Q: What does rev-vdW-DF2 give for monoclinic Sb$_2$Te$_2$Se$_3$ (C2/m, monoclinic) (remark: doubtful: the cell and its end members may not have kept one structure)?
A: The alloy formation enthalpy from the C2/m parent compounds Sb$_2$Te$_5$ and Sb$_2$Se$_5$ is -7.725 meV atom⁻¹.